| Crystal | Space group | System | Functional | Remark | Result |
|---|---|---|---|---|---|
| (110) LaMn$_{4}$Al$_{8}$ surface | #139 | terminated by LaMn$_{2}$ over 2 Al and, on the other side, terminated by 2 Al over 2 Al and 2 Mn | r²SCAN | - | average surface energy of the two slab faces 1.53 J m⁻²; average tensile surface stress (τ$_{11}$ + τ$_{22}$)/2 0.9 N/m |
| SrZnAs0.233Sb0.767F | P4/nmm | random alloy | r²SCAN | - | average first-neighbour Zn–As interatomic distance 2.57 Å; average first-neighbour Zn–Sb interatomic distance 2.72 Å |
| (10-2) C$_{10}$H$_{14}$N$_{2}$O$_{8}$P$_{2}$Zn$_{2}$ surface | #14 | terminated by H over O, PO (out of CPO), Zn (out of ZnH) and 2 O, from the bulk band edges | r2SCAN+rVV10 | - | EA 4.48 eV |
| ordered Zr$_{0.75}$Ti$_{0.25}$O$_{2}$ | #121 | native zirconium interstitial (Zr$_{\mathrm{i}}$) | r2SCAN with HSE06 band edges | further charges may be stable | unpaired electron count at charge +4 0.00; unpaired electron count at charge +3 1; unpaired electron count at charge +2 0.00 |
| tetragonal lithium metaborate | - | lithium monovacancy (V$_{\mathrm{Li}}$) | r2SCAN with HSE06 band edges | - | emission bandwidth at 300 K for electron capture by a center of charge 0 1.01 eV |
| ScAl3C3 | P63/mmc | Mg on Al's site, site 4f at 1/3 2/3 0.63 | r2SCAN with HSE06 band edges | - | (0/-) CTL above the VBM 0.00 eV; (0/-) CTL below the CBM 0.74 eV |
| BaGaSnH | P3m1 | La on Ba's site | r2SCAN with HSE06 band edges | - | (+/0) CTL above the VBM 0.82 eV; (+/0) CTL below the CBM 0.00 eV |
| Ba$_{3}$(AsO$_{4}$)$_{2}$ (barium arsenate) | #166 | (01-12) surface, terminated by O over Ba | r²SCAN | - | surface energy γ 0.76 J m⁻² |
| ZnAlSbTe | #160 | substitutional silicon impurity at the aluminum site (Si$_{\mathrm{Al}}$) | r2SCAN+rVV10 with HSE06 band edges | - | E$_{ZPL}$ (hole capture, initial charge 0) 1.57 eV; E$_{rel}$ (h⁺ capture at q = 0) 0.21 eV; average phonon energy for hole capture in charge state 0 18 meV; lower bound on the HR factor for hole capture at charge 0 11.5; classical barrier height E$_{b}$ for nonradiative h⁺ capture at q = 0 2.20 eV; peak emission energy E$_{em}$ for hole capture at charge 0 (if radiative) 1.36 eV |
| ZrMn2 | P63/mmc | - | r²SCAN | - | magnetic moment 0.00 μB per atom |
| (0001) NiPdF$_{6}$ surface | #148 | terminated by a half layer of Ni over 3 F | r2SCAN+U | - | Ni surface-atom displacement along the outward normal, referenced to the slab center -2.09 Å |
| WO$_{3}$ (tungsten(VI) oxide) | #57 | (010) surface, terminated by O over W | r²SCAN | - | O surface-atom displacement along the outward normal, referenced to the slab center 0.17 Å |
| tolovkite (IrSbS) | - | (111) surface, terminated by 3 Sb over S and, on the other side, terminated by 3 S over Sb | r²SCAN | - | average surface energy of the two slab faces 1.71 J m⁻²; average tensile surface stress (τ$_{11}$ + τ$_{22}$)/2 1.1 N/m |
| Al2P4S13 | P-1 | - | r2SCAN+rVV10 | - | ΔH$_{f}$ -0.52 eV/atom |
| (001) double perovskite Ca$_{2}$InOsO$_{6}$ surface | - | terminated by O over 2 Ca and, on the other side, terminated by 2 O over InOs | r²SCAN | - | average surface energy of the two slab faces 1.39 J m⁻²; occupied surface-state energy referenced to the valence band top 0.30 eV; average tensile surface stress (τ$_{11}$ + τ$_{22}$)/2 0.9 N/m |
| cubic yttria | - | substitutional zinc impurity at the yttrium site (Zn$_{\mathrm{Y}}$) | HSE06 | the host may rearrange around Zn_Y(+2); another spin is within 0.1 eV | total spin moment for q = +2 3 μ_B |
| SrMgAu2Ga | I-4m2 | (112) surface, ending in Au over SrMgGa | r²SCAN | - | electron work function 3.51 eV |
| (101) SrHg$_{2}$ surface | #74 | terminated by Sr over 2 Hg | r²SCAN | - | isotropic part of the surface stress tensor (positive for tension) 0.3 N/m |
| (100) La$_{3}$Au$_{3}$Bi$_{4}$ surface | #220 | terminated by a half layer of La$_{2}$Au$_{2}$ over 2 Bi, from the bulk band edges | r2SCAN+rVV10 | - | ionisation energy 4.11 eV |
| Ti$_{1.5}$Nb$_{1.5}$Se$_{4}$ | #176 | random alloy | r²SCAN | - | ΔH$_{f}$ -1.18 eV/atom |
| MgSeO4 | Cmcm | Zn on Mg's site, in equilibrium with the phases into which the crystal would decompose | r2SCAN with HSE06 band edges | - | defect formation energy with E$_{F}$ halfway between the VBM and CBM 0.29 eV |
| beta-silicon nitride | #176 | germanium–carbon complex (Ge$_{\mathrm{Si}}$–C$_{\mathrm{N}}$) | HSE06 | - | total spin moment for q = +1 0 μ_B; total spin moment for q = 0 1 μ_B; total spin moment for q = -1 0 μ_B |
| InO (indium monoxide) | #139 | substitutional carbon impurity at the oxygen site (C$_{\mathrm{O}}$) | r2SCAN with HSE06 band edges | - | (3+/2+) CTL above the VBM 0.05 eV; (3+/2+) CTL below the CBM 1.58 eV |
| Zn$_{0.75}$Cd$_{0.25}$SnAs$_{2}$ | #122 | random alloy | r2SCAN+rVV10 | - | mixing enthalpy ΔH$_{mix}$ 4.7 meV/atom; interaction parameter of mixing Ω$_{mix}$ 0.101 eV per shared site; mass per unit volume 5.59 g/cm3; relative volume of mixing ΔV$_{mix}$/V$_{Vegard}$ 0.0 % |